Simulation summary

- a vacancy of O at the 180° domain wall on (010) in polar orthorhombic (Pca21) HfO2, with the tetragonal pattern reversed and the polar layers in register, which is locally Pbca, charge 0, defect at (0.25, 0.25, 0.25) of the non-polar parent's cell, 4-fold O site, one defect per 53 Å² of wall, wall moving with oxygen staying in its cation tetrahedron: r2SCAN on r2SCAN+rVV10 geometries (remark: not checked against measurements) energy barrier for the domain wall to step through the defect in the easier direction 2.070 eV, activation energy for the domain wall to step through the defect (harder direction) 2.070 eV, maximum cumulative energy rise as the domain wall passes the defect, easier direction 2.074 eV, overall migration barrier of the domain wall past the defect in the harder direction 2.080 eV, intrinsic domain-wall motion barrier (no defect) for the same wall area 2.063 eV
- paired Sr_Hf and V_O at the 180° DW on (010) in o-HfO2 (Pca2_1), with the tetragonal pattern reversed and the polar layers in register, which is locally Pbca, charge 0, defect at (0, 0, 0) and (0.25, -0.25, 0.25) of the non-polar parent's cell, 3-fold O site, one defect per 53 Å² of wall, wall moving with oxygen crossing the cation plane: r2SCAN+rVV10 (remark: not checked against measurements) energy barrier for the domain wall to step through the defect in the easier direction 0.765 eV, activation energy for the domain wall to step through the defect (harder direction) 0.967 eV, maximum cumulative energy rise as the domain wall passes the defect, easier direction 0.946 eV, overall migration barrier of the domain wall past the defect in the harder direction 1.057 eV, intrinsic domain-wall motion barrier (no defect) for the same wall area 0.826 eV
- dopant–vacancy pair (Fe on Ti, vacancy on O) at the 180° domain wall parallel to (100) in tetragonal PbTiO3, with a and b clamped to SrTiO3, charge +1, defect at (0.5, 0.5, 0.5) and (0.5, 0, 0.5) of the non-polar parent's cell, one defect per 65 Å² of wall, wall moving held flat: PBEsol on r2SCAN+rVV10 geometries (remark: not checked against measurements; uncorrected for its images' field, which can attract the wall) energy barrier for the domain wall to step through the defect in the easier direction 0.231 eV, activation energy for the domain wall to step through the defect (harder direction) 0.232 eV, maximum cumulative energy rise as the domain wall passes the defect, easier direction 0.576 eV, overall migration barrier of the domain wall past the defect in the harder direction 0.576 eV
- Ca on the Ba site at the 180° ferroelectric domain wall on the (100) plane in tetragonal BaTiO3, with a and b clamped to SrTiO3, charge 0, defect at (0, 0, 0) of the non-polar parent's cell, one defect per 65 Å² of wall, wall moving held flat: r2SCAN on r2SCAN+rVV10 geometries (remark: not checked against measurements; the defect partly reverses its neighbours) energy barrier for the domain wall to step through the defect in the easier direction 0.250 eV, activation energy for the domain wall to step through the defect (harder direction) 0.419 eV, maximum cumulative energy rise as the domain wall passes the defect, easier direction 0.419 eV, overall migration barrier of the domain wall past the defect in the harder direction 0.420 eV
- Al impurity replacing Hf at the 180° DW on (010) in the polar o-phase (Pca2_1) of Hf0.5Zr0.5O2, with the tetragonal pattern reversed and the polar layers in register, which is locally Pbca, cations ordered in planes that alternate along c, charge -1, defect at (0, 0, 0) of the non-polar parent's cell, one defect per 53 Å² of wall, wall moving with oxygen crossing the cation plane: r2SCAN+rVV10 (remark: not checked against measurements; uncorrected for its images' field, which can attract the wall) energy barrier for the domain wall to step through the defect in the easier direction 0.600 eV, activation energy for the domain wall to step through the defect (harder direction) 0.840 eV, maximum cumulative energy rise as the domain wall passes the defect, easier direction 0.987 eV, overall migration barrier of the domain wall past the defect in the harder direction 0.995 eV
- Al impurity replacing Hf at the 180° DW on (010) in the polar o-phase (Pca2_1) of HfO2, with the tetragonal pattern reversed and the polar layers in register, which is locally Pbca, at -2% biaxial strain across the polar axis, charge -1, defect at (0, 0, 0) of the non-polar parent's cell, one defect per 52 Å² of wall, wall moving with oxygen crossing the cation plane: PBEsol on r2SCAN+rVV10 geometries (remark: not checked against measurements; uncorrected for its images' field, which can attract the wall) energy barrier for the domain wall to step through the defect in the easier direction 0.585 eV, activation energy for the domain wall to step through the defect (harder direction) 0.757 eV, maximum cumulative energy rise as the domain wall passes the defect, easier direction 0.899 eV, overall migration barrier of the domain wall past the defect in the harder direction 0.907 eV
- Zr in place of Al at the 180° domain wall on (21-30) in wurtzite AlN, an IDB* with a kink every 2½ cells, whose step moves those kinks, charge +1, one defect per 82 Å² of wall: r2SCAN+rVV10 (remark: not checked against measurements; uncorrected for its images' field, which can attract the wall) energy barrier for the domain wall to step through the defect in the easier direction 0.704 eV, activation energy for the domain wall to step through the defect (harder direction) 0.716 eV, maximum cumulative energy rise as the domain wall passes the defect, easier direction 1.114 eV, overall migration barrier of the domain wall past the defect in the harder direction 1.116 eV
- W impurity replacing Hf at the 180° DW on (010) in the polar o-phase (Pca2_1) of HfO2, with the tetragonal pattern kept and the polar layers in register, charge +2, defect at (0, 0, 0) of the non-polar parent's cell, one defect per 53 Å² of wall, wall moving with oxygen staying in its cation tetrahedron: LDA on r2SCAN+rVV10 geometries (remark: not checked against measurements; uncorrected for its images' field, which can attract the wall) energy barrier for the domain wall to step through the defect in the easier direction 0.464 eV, activation energy for the domain wall to step through the defect (harder direction) 0.630 eV, maximum cumulative energy rise as the domain wall passes the defect, easier direction 0.716 eV, overall migration barrier of the domain wall past the defect in the harder direction 0.718 eV
- Na on the Pb site at the 180° ferroelectric domain wall on the (100) plane in tetragonal PbTiO3, with a and b clamped to SrTiO3, charge -1, defect at (0, 0, 0) of the non-polar parent's cell, one defect per 65 Å² of wall, wall moving held flat: LDA on r2SCAN+rVV10 geometries (remark: not checked against measurements; uncorrected for its images' field, which can attract the wall; may not be converged with the cell's length) energy barrier for the domain wall to step through the defect in the easier direction 0.297 eV, activation energy for the domain wall to step through the defect (harder direction) 0.390 eV, maximum cumulative energy rise as the domain wall passes the defect, easier direction 0.464 eV, overall migration barrier of the domain wall past the defect in the harder direction 0.465 eV
- Yb_Ga at the 180° (10-10) domain wall in wurtzite GaN, the zigzag inversion boundary IDB*, charge 0, one defect per 99 Å² of wall, wall moving held flat: HSE06 on r2SCAN+rVV10 geometries (remark: not checked against measurements) energy barrier for the domain wall to step through the defect in the easier direction 3.371 eV, activation energy for the domain wall to step through the defect (harder direction) 3.541 eV, maximum cumulative energy rise as the domain wall passes the defect, easier direction 3.530 eV, overall migration barrier of the domain wall past the defect in the harder direction 3.550 eV, intrinsic domain-wall motion barrier (no defect) for the same wall area 3.425 eV
- Si impurity replacing Hf at the 180° DW on (010) in the polar o-phase (Pca2_1) of Hf0.5Zr0.5O2, with the tetragonal pattern reversed and the polar layers in register, which is locally Pbca, cations ordered in planes that alternate along c, charge 0, defect at (0, 0, 0) of the non-polar parent's cell, one defect per 53 Å² of wall, wall moving with oxygen crossing the cation plane: LDA on r2SCAN+rVV10 geometries (remark: not checked against measurements) energy barrier for the domain wall to step through the defect in the easier direction 0.386 eV, activation energy for the domain wall to step through the defect (harder direction) 0.744 eV, maximum cumulative energy rise as the domain wall passes the defect, easier direction 1.103 eV, overall migration barrier of the domain wall past the defect in the harder direction 1.114 eV, intrinsic domain-wall motion barrier (no defect) for the same wall area 0.766 eV
- paired Sr_Hf and V_O at the 180° DW on (010) in o-Hf0.5Zr0.5O2 (Pca2_1), with the tetragonal pattern reversed and the polar layers in register, which is locally Pbca, cations ordered in planes that alternate along c, charge 0, defect at (0, 0, 0) and (0.25, -0.25, 0.25) of the non-polar parent's cell, 3-fold O site, one defect per 53 Å² of wall, wall moving with oxygen crossing the cation plane: r2SCAN on r2SCAN+rVV10 geometries (remark: not checked against measurements) energy barrier for the domain wall to step through the defect in the easier direction 0.820 eV, activation energy for the domain wall to step through the defect (harder direction) 1.007 eV, maximum cumulative energy rise as the domain wall passes the defect, easier direction 0.900 eV, overall migration barrier of the domain wall past the defect in the harder direction 1.007 eV, intrinsic domain-wall motion barrier (no defect) for the same wall area 0.774 eV
- Al impurity replacing Zr at the 180° DW on (010) in the polar o-phase (Pca2_1) of ZrO2, with the tetragonal pattern reversed and the polar layers in register, which is locally Pbca, charge -1, defect at (0, 0, 0) of the non-polar parent's cell, one defect per 54 Å² of wall, wall moving with oxygen crossing the cation plane: LDA on r2SCAN+rVV10 geometries (remark: not checked against measurements; uncorrected for its images' field, which can attract the wall) energy barrier for the domain wall to step through the defect in the easier direction 0.523 eV, activation energy for the domain wall to step through the defect (harder direction) 0.709 eV, maximum cumulative energy rise as the domain wall passes the defect, easier direction 0.864 eV, overall migration barrier of the domain wall past the defect in the harder direction 0.869 eV
- Ti in place of Zn at the 180° domain wall on (21-30) in wurtzite ZnO, an IDB* with a kink every 2½ cells, whose step moves those kinks, charge +2, one defect per 89 Å² of wall: HSE06 on r2SCAN+rVV10 geometries (remark: not checked against measurements; uncorrected for its images' field, which can attract the wall) energy barrier for the domain wall to step through the defect in the easier direction 0.256 eV, activation energy for the domain wall to step through the defect (harder direction) 0.262 eV, maximum cumulative energy rise as the domain wall passes the defect, easier direction 0.632 eV, overall migration barrier of the domain wall past the defect in the harder direction 0.634 eV
- proton bound to O at the 180° domain wall on (100) in tetragonal BaTiO3, with a and b clamped to SrTiO3, charge +1, defect at (0.5, 0.5, 0) of the non-polar parent's cell, one defect per 65 Å² of wall, wall moving held flat: r2SCAN+rVV10 (remark: not checked against measurements; uncorrected for its images' field, which can attract the wall) energy barrier for the domain wall to step through the defect in the easier direction 0.166 eV, activation energy for the domain wall to step through the defect (harder direction) 0.172 eV, maximum cumulative energy rise as the domain wall passes the defect, easier direction 0.326 eV, overall migration barrier of the domain wall past the defect in the harder direction 0.327 eV
- Ge_Al at the 180° (21-30) domain wall in wurtzite AlN, an IDB* with a kink every 2½ cells, whose step moves those kinks, charge +1, one defect per 82 Å² of wall: PBEsol on r2SCAN+rVV10 geometries (remark: not checked against measurements; uncorrected for its images' field, which can attract the wall) energy barrier for the domain wall to step through the defect in the easier direction 1.140 eV, activation energy for the domain wall to step through the defect (harder direction) 1.141 eV, maximum cumulative energy rise as the domain wall passes the defect, easier direction 1.213 eV, overall migration barrier of the domain wall past the defect in the harder direction 1.223 eV